Compound & Space group & Case & Functional & Remark & Result \\
\hline
BiSe$_{2}$ & C2/m, #12 & ultrathin sheet, 2 layers & HSEsol+SOC & - & calculated bandgap 1.0 eV \\
GaFeMn$_{2}$ & - & (110)-oriented film, about 8 Å thick, with Sn for the outermost Ga & GGA-PBEsol & doubtful: the cells may be in different spin or electronic states, so their differences needn't come from the stated change & net magnetic moment μ 0.5 μB/atom \\